With DFT (LDA), we obtain for the (100) surface of tetragonal Si3GeSn2 in I-4m2 (8.3 Å thick hydrogen-passivated film) a CBM depth below vacuum of 3.64 eV.

Calculations on the neutral Ta vacancy (site 3 of 3) in tetragonal Al5Ta3 in P4/mmm (32-atom simulation cell, Al-rich chemical potentials) with DFT-r2SCAN (remark: doubtful: it includes the strain energy of another functional's geometry) yield an energy of formation of 0.38 eV.

With r²SCAN+rVV10, we obtain for trigonal PbBr2 in P3m1 a unit-cell parameter a of 4.409 Å, a unit-cell edge length c of 18.78 Å, a crystallographic density Dx of 5.781 g/cc, a ⟨dNN⟩ of 3.042 Å and a mean layer spacing of 6.261 Å. As measured, PbBr2 (orthorhombic, Pnma) has a density of 6.69 g/cm³ (298 K).

Calculations on a neutral Sc vacancy in ScInO3 in P63/mmc (30-atom cell) with DFT-PBEsol yield an average outward movement of the atoms coordinating the defect site of 0.048 Å and a maximum displacement of a host atom from its unrelaxed position of 0.096 Å.

Calculations on MgCdZn6O8 in Cm with DFT-PBEsol yield a mean bond length at the Mg site for 4-fold coordination of 1.977 Å and a mean bond length at the Cd site for 4-fold coordination of 2.159 Å.

With EAM (force field), we obtain for orthorhombic CuCo9 in Amm2 (remark: without LO-TO splitting) a maximum zone-center phonon frequency (no LO-TO splitting) of 317 cm⁻¹.

Calculations on the (001) surface of B20 CoSi in P213 (8.8 Å film) with DFT-r2SCAN (remark: doubtful: it includes the strain energy of another functional's geometry) yield a γ_surf of 2.08 J m-2.

Calculations on As substituting for Sb in YPtSb in F-43m (1 in 8) with PET-OMat-S+D3(BJ) (machine-learned potential) yield a ΔE_sub of 0.43 eV.